According to HSE06 (partly with r²SCAN force constants) + T-matrix and Boltzmann transport, interstitial P in 3C-SiC (F-43m) (charge +1, no free-carrier scattering, 1e20 defects/cm³) (remark: the same calculation in r2SCAN missed its lab check on dopants that give free carriers; the defect's scattering is probably a little low; may not be converged in the phonon mesh; from a small supercell, whose images affect the defect strongly) has a drop in κ_lat at T = 300 K of 65 % and an extra thermal resistivity at T = 300 K of 3.4 m K/kW.
According to PBEsol (partly with r²SCAN force constants) + T-matrix and Boltzmann transport, a Cl interstitial defect (Cl_i) in c-boron nitride (q = +1, defect density 1×10²⁰ cm⁻³, without phonon-carrier scattering) (remark: the same calculation in r2SCAN missed its lab check on dopants that give free carriers; the defect's scattering is probably a little low; may not be converged in the phonon mesh; from a small supercell, whose images affect the defect strongly; rough, as an atom is too loosely held to be harmonic; rough, as its distortion may be an artifact of one k-point) has a drop in κ_lat at T = 300 K of 71 %.
At the r²SCAN + T-matrix and Boltzmann transport level, Sc incorporated on the In sublattice (Sc_In) in c-indium sesquioxide (In(C2) site, q = +2, without phonon-carrier scattering, n_def = 1e20 cm⁻³) (remark: this method missed its lab check on dopants that give free carriers; the defect's scattering is probably a little low) shows a drop in κ_lat at T = 300 K of 13 % and an extra thermal resistivity at T = 300 K of 11 m K/kW.
According to r²SCAN + T-matrix and Boltzmann transport, N incorporated on the Te sublattice (N_Te) in cubic zinc telluride (q = -1, defect density 1×10²⁰ cm⁻³, without phonon-carrier scattering) (remark: this method missed its lab check on dopants that give free carriers; the defect's scattering is probably a little low) has a drop in κ_lat at T = 300 K of 31 % and an extra thermal resistivity at T = 300 K of 25 m K/kW.